| Formula | Symmetry | System | Functional | Result |
|---|---|---|---|---|
| Co$_{6}$HfZr$_{2}$Si$_{6}$ | C2/m | +0.8% biaxial strain parallel to (001) | AM05 | average DOS within approximately ±0.4 eV of the Fermi level 0.607 states/eV per atom |
| Nb$_{2}$Mo$_{2}$Se$_{5}$Te$_{3}$ | Pm | +1.6% uniaxial strain parallel to [001] | DFT-LDA | average DOS within approximately ±0.4 eV of the Fermi level 0.449 states/eV per atom |
| PdNi$_{6}$Cu$_{2}$Sn$_{3}$ | P-3m1 | under 1.5 GPa pressure | DFT (r2SCAN) | average DOS within approximately ±0.4 eV of the Fermi level 0.536 states/eV per atom |
| TaW$_{2}$MoS$_{8}$ | Pmm2 | keeping the TaW$_{2}$MoSe$_{8}$ lattice | optB88-vdW | average DOS within approximately ±0.4 eV of the Fermi level 0.274 states/eV per atom |
| Ta2Al3C4 | P63/mmc | +1% biaxial strain in the (11-20) plane | DFT (PBEsol) | average DOS within approximately ±0.4 eV of the Fermi level 0.144 states/eV per atom; ΔE vs. the undeformed cell 2.829 meV per atom; direction-averaged in-plane stress σ$_{ip}$ (positive for tension) 4.167 GPa |
| Ga$_{3}$Al$_{3}$N$_{4}$P$_{2}$ | Cm | -2.4% biaxial strain parallel to (001) | rev-vdW-DF2 | average DOS within approximately ±0.4 eV of the Fermi level 0.042 states/eV per atom |
| MgTi$_{11}$Si$_{8}$ | P4/m | -1.6% biaxial strain parallel to (001) | DFT (PBEsol) | average DOS within approximately ±0.4 eV of the Fermi level 0.752 states/eV per atom |
| TiSSe | P-3m1 | - | rev-vdW-DF2 | average DOS within approximately ±0.4 eV of the Fermi level 0.390 states/eV per atom; energy relative to the P-6m2 ordering with 0% unlike pairs 0.483 meV per atom |